Calculated properties

r²SCAN gives RhAl2 (Cmcm, #63) an electronic DOS in a window of about ±0.2 eV centered on the Fermi energy of 0.257 states/eV per atom, a ħω_p (directional average) of 5.255 eV and a ρ_0λ averaged over transport directions of 14.63 10⁻¹⁶ Ω m².

RPA@r2SCAN gives L10 VIr a formation energy per atom of -0.54 eV atom⁻¹.

GGA-PBEsol gives LaCaSi4 (P6/mmm, #191) a c-axis resistivity–mean free path product of 26.96 10⁻¹⁶ Ω m².

r²SCAN gives Cs2Ag2HfSe3S (P1, #1) (remark: without LO-TO splitting) a highest-frequency Γ mode without LO–TO splitting of 351 cm-1.

HSEsol predicts that ZrCuIn (P63mc, #186) has a volume per atom of 18.5 Å^3/atom.

AM05 gives Nb7Au (P4/mmm, #123) an electronic DOS in a window of about ±0.2 eV centered on the Fermi energy of 0.871 states/eV per atom.

HSE06 gives KNaMg2As2 (P4mm) a theoretical lowest direct bandgap of 1.646 eV, a G_VRH of 16.22 GPa, a VRH Young's modulus of 41.34 GPa, a C11 of 76.04 GPa, a C12 of 7.58 GPa and a C13 of 19.01 GPa.

GGA-PBEsol gives CoPd3 (Pm-3m) an electronic DOS in a window of about ±0.4 eV centered on the Fermi energy of 1.421 states/eV per atom, a degree of spin polarisation around E_F of -58.98 %, a max. Γ phonon freq. (computed cell) of 269.5 cm-1 and a maximum site-projected spin moment of 2.070 Bohr magnetons. Experimentally, CoPd3 (phase not stated) has an ordered moment of 2 μB (for Co, neutron diffraction).

HSE06 predicts that Hf2PdAg (Fm-3m, #225) has a theoretical energy gap of 0.00 eV.

MGGAC predicts that ordered PbS0.2Se0.4Te0.4 (R3m, #160) (remark: doubtful) has an average electron effective mass of 0.24 mₑ.

GGA-PBEsol gives BeZn3S4 (P-43m, #215) (+1.6% uniaxial strain along [001], other dimensions held) an ε(0) of 8.8.

rev-vdW-DF2 predicts that ordered SiSbTe0.5Se2.5 (P1, #1) (at 3 GPa) has a theoretical energy gap of 0.36 eV.